Task: estimate the HSE06 (partly with r²SCAN force constants) + T-matrix and Boltzmann transport result for interstitial Pt in wurtzite AlN (P63mc) (neutral, 1e20 defects/cm³, 300 K, relaxation-time approximation) (remark: the same calculation in r2SCAN missed its lab check).
Answer: phonon frequency (below which 50% of the heat is carried) 6.7 THz and phonon mean free path (below which 50% of the heat is carried) 36 nm

Q: What does DFT (r2SCAN) give for a N-on-O substitution paired with an Y-on-Zr substitution in zircon-type ZrSiO4 (lowest formation energy configuration for each q) (remark: the pair may not be bound; not checked against measurements)?
A: The lowest principal value of the elastic dipole (positive if it expands the crystal) (charge -2, Fermi level at the valence band top) is 15.9 eV, the middle principal value of the elastic dipole (positive if it expands the crystal) (charge -2, Fermi level at the valence band top) is 16.1 eV and the highest principal value of the elastic dipole (positive if it expands the crystal) (charge -2, Fermi level at the valence band top) is 22.0 eV.